First-principles data

compound & space group & system & functional & shortest bond length of Rh at the dislocation core [Å] & net charge of Rh at the dislocation core from Löwdin population analysis [e] & separation between the most favourable binding site and the centre of the dislocation core [Å] & Voronoi excess volume of its most favourable core site before segregation [%] \\
\hline
Au & No. 225 & Rh on Au's site at the 1/2⟨110⟩ 60° dislocation, Burgers vector 1/2⟨110⟩, line along ⟨110⟩, glide plane (111), one defect per 8.7 Å of line & PBEsol & 2.78 & -0.20 & 5.5 & -0.7 \\